Computed values

With r2SCAN+rVV10, we obtain for the band of the O-H stretch of hydrogen-bonded OH bonded to Si (5 modes per cell) on α-quartz SiO2(10-10) with 7.6 vicinal silanols per nm² (slab model with a cell area of 1.3 nm²) an average length of the bonds undergoing the stretching vibration of 0.981 Å, an axial component of the bond's Cartesian interatomic force constant of 40.4 eV/Å² and a H-bond length d(H···O) of 1.74 Å.
Calculations on the band of the Ge-Cl stretch of Cl bonded to Ge (mixed with the motion of the slab's own bonds; one mode per cell) at the reacting site after the step SiH2Cl2(g) → SiH2Cl* + Cl* (at two bonded surface atoms (bare Ge and bare Ge)) on otherwise H-covered Si(110) (1.3 nm² cell) with r2SCAN+rVV10 (remark: the product may have lower forms) yield an average length of the bonds undergoing the stretching vibration of 2.208 Å and an axial component of the bond's Cartesian interatomic force constant of 10.4 eV/Å².